| Compound | Space group | System | Functional | Remark | Substitution energy [eV] |
|---|---|---|---|---|---|
| Sn4SeTe3 | Cmmm | As substituting for Se, 1 in 4 | r2SCAN | doubtful | 0.9 |